Simulation summary

TaMn2Si (Fm-3m), neutral Ta vacancy, 32-atom cell
functional: PBEsol+DMFT
maximum dynamically screened moment of a d shell in the paramagnetic state: 1.484 μ_B
maximum equal-time d-shell moment: 2.339 μ_B

monoclinic Ti9Ge2Te16 (Cm), small pair separation
functional: r2SCAN+rVV10
shortest Ge–Ge distance: 3.269 Å

rhombohedral Au3Sn3Bi(0001) surface (R-3), film thickness 12.1 Å
functional: r²SCAN
density of electronic states g(E) within roughly 0.2 eV on either side of the Fermi level: 0.554 states/eV per atom

tetragonal zinc tantalate(0 0 1) surface (P4_2/mnm), film thickness 13.7 Å
functional: HSE
theoretical energy band gap: 4.2 eV
experiment: bulk ZnTa2O6 (Pbcn): band gap 4.36 eV

orthorhombic TiSi2C3(1 0 0) surface (Imm2), film thickness 9.4 Å
functional: mTASK
E_vac − E_CBM: 3.0 eV

trigonal MnRh3Ga2(11-20) surface (P-3m1), film thickness 6.3 Å
functional: HSEsol
vacuum work function: 4.7 eV

orthorhombic ordered CaPdAl2Si0.5Ge0.5 (Amm2)
functional: LAK
density of electronic states g(E) within roughly 0.4 eV on either side of the Fermi level: 0.226 states/eV per atom
enthalpy of mixing ΔH_mix from the I4mm end members CaPdAl2Ge and CaPdAl2Si: 0.705 meV atom⁻¹

PbMn2Br6, 2D form
functional: r²SCAN
unit cell dimension a: 4.003 Å
unit-cell edge length b: 21.43 Å
z_max − z_min of the atomic positions: 3.297 Å

Ca2Zn3InGa4 (C222), Na substituting for Ca, 1 in 6
functional: HSE
remark: doubtful: it includes the strain energy of another functional's geometry
substitution energy E_sub: 1.4 eV

Cd4ZnSe2Te3 (C2), I substituting for Te (site 3 of 3), 1 in 9
functional: GGA-PBEsol
substitution energy E_sub: 0.6 eV

MgMnHfSe4 (Imma), neutral Hf vacancy, 28-atom cell, from the pure elements
functional: PET-OMat-S (machine-learned potential)
formation energy: 4.8 eV

monoclinic InGa2TeSe2 (Cm), 2D form, number of layers: 2
functional: HSE12s
theoretical energy band gap: 1.8 eV